Calculated properties

We ran harmonic transition-state theory on optB88-vdW//rev-vdW-DF2 on AlH<sub>3</sub>* + CuCl* → AlH<sub>3</sub>Cl* + Cu* on Al/Cu-terminated θ-CuAl<sub>2</sub>(101) (remark: the same calculation in rev-vdW-DF2 missed its lab check on barriers) and found that its log10 of the forward rate constant in s⁻¹ (200 °C, per site at unit coverages) is 10.2, its log10 of the forward rate constant in s⁻¹ (300 °C, per site at unit coverages) is 10.6, its log10 of the forward rate constant in s⁻¹ (400 °C, per site at unit coverages) is 10.8 and its log10 of the backward rate constant in s⁻¹ (300 °C, per site at unit coverages) is 10.9.

When the reaction Ir(C2H4)2(acac)* → Ir(CH3C(O)CC(CH3)O)(C2H4)2* + H* on Ir(211) precovered with 6.6 CH3 per nm² (1.82 nm² cell, acac: acetylacetonate) is calculated with harmonic transition-state theory on RPBE//rev-vdW-DF2 (remark: the barrier may be far too high, as the path may not begin at the reactant's lowest pose; DFT didn't follow the whole path; may be too fast, as any rise to the separated fragments isn't counted; the reactant is unbound in this method, so this means little), the log10 of the forward rate constant in s⁻¹ (200 °C) is -30.6, the log10 of the forward rate constant in s⁻¹ (300 °C) is -23.1 and the log10 of the forward rate constant in s⁻¹ (400 °C) is -17.9.

We ran harmonic transition-state theory on RPBE//rev-vdW-DF2 on CH<sub>3</sub>CH<sub>2</sub>OH(ads) → CH<sub>2</sub>CH<sub>2</sub>OH(ads) + H(ads) on acetylacetonate-covered Ru(0001) (2.5 ligands/nm²) (1.59 nm² cell, acac: acetylacetonate) (remark: the reactant is unbound in this method, so this means little) and found that its log10 of the forward rate constant in s⁻¹ (200 °C) is 3.6, its log10 of the forward rate constant in s⁻¹ (300 °C) is 5.2 and its log10 of the forward rate constant in s⁻¹ (400 °C) is 6.2.

We ran harmonic transition-state theory on r2SCAN+rVV10//rev-vdW-DF2 on the reaction RhCp(CO)2* → RhCp(CO)* + CO* on Rh(211) precovered with 7.3 CO per nm² (1.78 nm² cell) (remark: the same calculation in rev-vdW-DF2 missed its lab check on clean surfaces' barriers; the slab's lower magnetic state isn't used; may be too fast, as any rise to the separated fragments isn't counted) and found that its log10 of the forward rate constant in s⁻¹ (200 °C) is 11.5, its log10 of the forward rate constant in s⁻¹ (300 °C) is 11.8, its log10 of the forward rate constant in s⁻¹ (400 °C) is 12.0 and its log10 of the reaction probability per collision from the gas (300 °C, if the layer doesn't block it) is 0.0.

When MoF<sub>5</sub>* → MoF<sub>4</sub>* + F* on Mo(110) precovered with 14.3 Zn/nm² (surface cell area 1.12 nm²) is calculated with harmonic transition-state theory on optB88-vdW//rev-vdW-DF2 (remark: the same calculation in rev-vdW-DF2 missed its lab check on clean surfaces' barriers; the barrier may be too high, as the path starts above the reactants' lowest state; may be too fast, as any rise to the separated fragments isn't counted), the log10 of the forward rate constant in s⁻¹ (200 °C) is 10.6, the log10 of the forward rate constant in s⁻¹ (300 °C) is 11.1, the log10 of the forward rate constant in s⁻¹ (400 °C) is 11.5 and the log10 of the reaction probability per collision from the gas (300 °C) is 0.0.

When the H-elimination step cyclo[CCH<sub>2</sub>CHCHCH]* → cyclo[CCHCHCHCH]* + H* on a HfN(100) slab with Hf/N termination is calculated with harmonic transition-state theory on rev-vdW-DF2 (remark: this method missed its lab check on barriers), the log10 of the forward rate constant in s⁻¹ (200 °C) is 6.2, the log10 of the forward rate constant in s⁻¹ (300 °C) is 7.4, the log10 of the forward rate constant in s⁻¹ (400 °C) is 8.3 and the log10 of the backward rate constant in s⁻¹ (300 °C, per site at unit coverages) is -2.7.